Computed values

According to r2SCAN molecular dynamics, one impact of a neutral 5 eV Cl atom on fluorinated monoclinic HfO2(-111), with 18.3 F per nm² (incident along the normal, on a line that passes 1.14 Å from F 1.0 Å above the top and 1.30 Å from Hf 0.5 Å below the top, slab at 0 K, depths below the host's highest atom, negative above it) (remark: one trajectory, not a mean) has an instantaneous depth of the bombarding particle 93.8 fs into the trajectory of -1.32 angstrom, an instantaneous depth of the bombarding particle 129.8 fs into the trajectory of -1.64 angstrom, an instantaneous depth of the bombarding particle 171.8 fs into the trajectory of -2.05 angstrom, an instantaneous depth of the bombarding particle 213.8 fs into the trajectory of -2.61 angstrom, an instantaneous depth of the bombarding particle 255.8 fs into the trajectory of -3.21 angstrom and an instantaneous depth of the bombarding particle 294.8 fs into the trajectory of -3.80 angstrom. According to DD-RSH-CAM, chromium incorporated on the molybdenum sublattice in molybdenite (molybdenum disulphide) (space group P6_3/mmc) (remark: this method missed its lab check) has a highest stable charge q of 0.00 e and a lower end of the stable charge-state range of -1 e. At the r2SCAN+rVV10 level, Bi on B's site in h-BN (space group P63/mmc) shows a no. of unpaired e⁻ (charge +1) of 1, a no. of unpaired e⁻ (charge 0) of 0.0, a no. of unpaired e⁻ (charge -2) of 0.0 and a Bi local moment for q = +1 (PAW sphere) of -0.02 μ_B. At the harmonic transition-state theory on rev-vdW-DF2 level, CH3N(C)CHC(a) → CH3NC(a) + CHC(a), CoAl(110), Al/Co termination (remark: this method missed its lab check on barriers; a much lower path may exist) shows a log10 of the reverse rate constant in s⁻¹ at 300 °C, per site at unit coverages of 2.3. At the r2SCAN meta-GGA level, WAl4 (space group Cm) (r2SCAN structure, axes c < a < b) shows a ρλ (constant λ, from direction-averaged σ) of 34.3 ×10⁻¹⁶ Ω m². According to RPBE//rev-vdW-DF2, CH3NC(CH3)NCH2 adsorbed on Ru(10-11) (remark: the same calculation in rev-vdW-DF2 missed its lab check) has a surface binding energy of the adsorbate, Eb (negative if bound) of -2.09 eV and a ΔEf (vs. CH4(g), NH3(g), H2(g)) of 4.69 eV. According to B2GP-PLYP-D3(BJ)//ωB97X-D3(BJ), the loss of Cl⁻ from TaFCl on gas-phase electron attachment to leave neutral TaF (remark: not checked against measurements; a ground state's spin is unsure; spin-contaminated) has a 0 K thermochemical threshold energy of 1.54 eV. According to transition-state theory on rev-vdW-DF2//r2SCAN+rVV10, the reaction N-H* + Ru(acac)3 → N-Ru(acac)2* + Hacac (Ru(acac)3 = tris(acetylacetonato)ruthenium) at a full inhibitor layer of acetic acid (bound by AcOH + NH2* → C2H3O2* + NH3; 4.3 per nm²) on amorphous Si3N4 with 4.3×10¹⁴ cm⁻² NH2 and 4.3×10¹⁴ cm⁻² NH (1.16 nm² cell, gas at 10 Pa) (remark: not checked against measurements; crowded by its periodic images; from a constrained structure, not a true saddle; its edge-sharing tetrahedra may be unusually reactive; one patch of a glass that a learned potential made; the slab has a lower form; with estimated vibrations) has an Arrhenius activation energy Ea with the adsorbed state as initial state, T = 250 °C of 4.09 eV and a log10[k(250 °C)/s⁻¹] for the adsorbed precursor state reacting of -27.7. At the PBEsol + Boltzmann transport with a constant mean free path level, beta1-Mg3In (r2SCAN structure) (remark: the same calculation in r2SCAN missed its lab check) shows a 295 K ordinary Hall coeff. (low field, B along a, − for electrons, + for holes) of 0.549 ×10⁻¹⁰ m³/C, a low-field ordinary Hall coefficient RH at 295 K for B ∥ c of -1.60 ×10⁻¹⁰ m³/C and a direction-averaged initial slope dρ_H/dB of the ordinary Hall resistivity at 295 K (negative if electron-like) of -0.167 ×10⁻¹⁰ m³/C. At the B2GP-PLYP-D3(BJ)//ωB97X-D3(BJ) level, the gas-phase dissociative ionization e⁻ + Se(NMe2)(OH) → Se(OH)⁺ + NMe2 + 2 e⁻ (remark: not checked against measurements) shows a 0 K thermochemical threshold energy of 11.33 eV. According to HSE06 ΔSCF on r2SCAN geometries, As on Al's site in wurtzite AlN (space group P63mc) (charge -2, atom: As with 3 N at 2.02 to 2.50 Å, part of the defect) (remark: such values missed their lab check) has an As 3d core-level binding energy shift relative to substitutional As on the Al site in charge state +2 of -5.68 eV. According to rev-vdW-DF2//r2SCAN+rVV10, the reaction AlCl3(g) + NH2* → NH(AlCl2)* + HCl(g) (exchange with a surface group; the two bonds swap partners) at a surface Ga atom on otherwise hydrogen-covered GaN(0001) surface (H on three top atoms in four, a neighbouring Ga bears H, 1.05 nm² cell) (remark: not checked against measurements; the surface rearranged as it relaxed) has a binding energy before reaction (negative if bound) of -2.43 eV, an E_rxn (separated products vs. separated reactants) of -0.30 eV, a reaction energy from separated reactants to adsorbed products, before desorption of -0.52 eV and an energy cost of desorbing the gaseous product from the surface of 0.22 eV. According to r2SCAN meta-GGA, a Zn atom (bonded to 4 O; 3.77 Å from the defect) at interstitial H (charge -1; as H on metal; nearest metals In at 1.7 Å, In at 2.0 Å, Ga at 2.6 Å, Ga at 2.7 Å and Ga at 3.5 Å) in non-crystalline In–Ga–Zn oxide with [In]:[Ga]:[Zn] = 3:2:1 (remark: such values missed their lab check; a learned potential made the glass; usually not the lowest form at this charge) has a ⁶⁷Zn quadrupole coupling constant (C_Q) of 23.7 MHz and an asymmetry ηQ of the quadrupole coupling tensor of 0.58. At the HSE06 on r2SCAN geometries level, an O atom (bonded to 3 Ga; 3.87 Å from the defect) at interstitial H (charge +1; as a hydroxyl; nearest metals Ga at 2.4 Å, Ga at 2.5 Å, Ga at 2.6 Å, Ga at 2.7 Å and Ga at 3.2 Å) in amorphous Ga2O3 (remark: such values missed their lab check; a learned potential made the glass) shows an oxygen-17 quadrupolar coupling C_Q of 5.32 MHz. According to r2SCAN with semicore states, an O atom (bonded to 2 In and 1 Ga at 1.89 to 2.21 Å) in amorphous indium-gallium oxide (1:1 In:Ga) (defect-free, quenched sample 2) (remark: such values missed their lab check; a learned potential made the glass) has an oxygen-17 quadrupolar coupling C_Q of 2.87 MHz. According to r2SCAN meta-GGA, an O atom (bonded to 1 In, 1 Ga and 1 Zn; 2.98 Å from the defect) at an O vacancy (charge +2; the missing O was bonded to 2 In and 1 Ga; nearest metals Ga at 1.9 Å, In at 2.4 Å, In at 2.6 Å, Ga at 3.5 Å and Ga at 3.5 Å) in amorphous InGaZnO4 (cooled at 270 K/ps) (remark: not checked against measurements; a learned potential made the glass; without the cell's charged background, about 0.2 eV higher per unit of positive charge; with the core hole its sign may differ) has an initial-state oxygen 1s core-electron binding energy minus its mean value in the film without defects of 0.71 eV and an O 1s binding energy shift without final-state effects, relative to the same atom in the absence of the defect of 0.52 eV. At the PBE0-D3(BJ)//ωB97X-D3(BJ) level, the reaction PF2Cl(g) + e⁻ → PFCl⁺(g) + F⁻(g) + e⁻ (remark: not checked against measurements) shows a 0 K thermochemical threshold energy of 10.73 eV. According to optB88-vdW//r2SCAN+rVV10, the reaction RuCp2 → C10H9Ru* + H* (by C-H scission; RuCp2 = bis(cyclopentadienyl)ruthenium) on bare NiAl(110) slab (0.92 nm² cell) (remark: r2SCAN+rVV10 missed its lab check on barriers) has a transition-state energy relative to the adsorbed state of 1.03 eV and an apparent barrier (transition state vs. separated reactants) of 0.31 eV. At the r2SCAN+rVV10 level, (ethylcyclopentadienyl)(pyrrolyl)ruthenium adsorbed on bare C54-TiSi2(001) (1.57 nm² cell) (remark: the adsorbed molecule has a nearly broken bond; the slab has a lower form) shows a shortest adsorbate–surface Ru–Si distance (Ru of the adsorbate, Si of the surface) of 2.36 angstrom, a shortest adsorbate–surface N–Ti distance (N of the adsorbate, Ti of the surface) of 2.15 angstrom, a shortest adsorbate–surface C–Ti distance (C of the adsorbate, Ti of the surface) of 2.66 angstrom, a largest relative Ru–C bond length change (elongation) in the adsorbed molecule of 91 % and a Bader net charge of the adsorbate of -0.98 e. According to RPBE + defect scattering theory, chlorine incorporated on the nickel sublattice in dinickel silicide (space group Pnma) (the 4c Ni site whose nearest neighbor is Si at 2.29 Å) (remark: not checked against measurements) has an average residual resistivity per at.% over crystal directions, dilute limit of 38.8 μΩ cm per at.%. At the ωB97M-V//ωB97X-D3(BJ) level, the gas-phase dissociation Ru(acac)(CO)2⁺ → Ru(acac)(CO) + CO⁺ (acac: acetylacetonato) (remark: not checked against measurements) shows a reaction energy for dissociation at 0 K of 8.84 eV. At the r2SCAN molecular dynamics level, a recoiling Ge atom in SiGe (space group F-43m) (bonded to 4 Si, 144-atom cell at 0 K, kicked along [0.75 0.4 1], 54° from pointing at a bonded neighbour, on a line that passes 1.3 Å from the Ge atom 3.7 Å ahead, one trajectory after a recoil of 24.8 eV) shows a kinetic energy of the primary knock-on atom at 5.48 fs of 23.87 eV, a kinetic energy of the primary knock-on atom at 8.32 fs of 22.95 eV, a kinetic energy of the primary knock-on atom at 12.69 fs of 21.50 eV, a kinetic energy of the primary knock-on atom at 18.74 fs of 19.88 eV, a kinetic energy of the primary knock-on atom at 26.64 fs of 17.55 eV and a kinetic energy of the primary knock-on atom at 39.08 fs of 11.89 eV. According to LAK with a full core hole on r2SCAN geometries, an O atom (of a hydroxyl; neighbours Zn at 1.94 Å (which has 4 O), In at 2.06 Å (5 O); H at 0.979 Å; 0.98 Å from the defect) at interstitial H (charge +1; as a hydroxyl; nearest metals Zn at 2.5 Å, Zn at 2.5 Å, Zn at 2.5 Å, In at 2.6 Å and In at 2.7 Å) in amorphous In-Ga-Zn oxide (In:Ga:Zn = 2:1:2) (1 eV broadening, energy scale calibrated to ZnO's measured peak) (remark: such values missed their lab check; a learned potential made the glass; the structure isn't a minimum in HSE06) has a photon energy at which the O K-edge absorption cross section first reaches 0.25 Mb of 533.07 eV, an absorption-weighted mean photon energy ⟨E⟩ at the O K edge from 528 to 548 eV of 539.81 eV, a 1st peak energy in O K-XANES (of 3 peaks) of 537.1 eV, an energy of the 2nd of 3 maxima in the oxygen K-edge X-ray absorption spectrum of 540.0 eV and an O K-edge XANES peak position (peak 3 of 3) of 543.2 eV. According to r2SCAN meta-GGA, F trapped at a vacancy of Os in OsAl (space group Pm-3m) (F next to 2 Al) (remark: not checked against measurements) has a binding energy Eb between the vacancy and the F interstitial (zero-point vibrations omitted, positive if binding is favourable) of 3.21 eV and a ZPE-corrected binding energy of interstitial fluorine to the vacancy (positive for attraction) of 3.24 eV.